At the hybrid DFT (HSE06) level, YCuPbS3 (P21/m) shows a ΔHf of -1.3 eV/atom.
At the AM05 level, PdSb3Sr (I4mm, #107) shows a cell volume per atom of 27 A^3/atom.
According to SevenNet-0 (machine-learned potential), Mo6Nb5Ta (Immm, #71) (+1.5% (100) biaxial strain) has an E(ε) − E(0) of 4.077 meV per atom and a mean in-plane stress σ∥ (positive = tensile) of 2.546 GPa.
According to GAM, Al2NiRu (P4/mmm, #123) has a cell volume per atom of 13 A^3/atom.
According to hybrid DFT (HSE06), Co2InAg3Al4 (Amm2) has a total magnetic moment per atom of 0.1 μB/atom.
According to r²SCAN+SOC, Ag3Pt (I4/mmm, #139) has an electronic DOS in a window of about ±0.2 eV centered on the Fermi energy of 0.291 states/eV per atom and a Fermi-surface average of vF of 8.919 10⁵ m/s.
At the DFT (PBEsol) level, monoclinic ZrO2 (P21/c) (+3% shear strain between [010] and [100]) shows an average electron effective mass of 1.43 mₑ.
At the TPSS level, MnPd5Si (P4/mmm, #123) shows a cell volume per atom of 15 A^3/atom.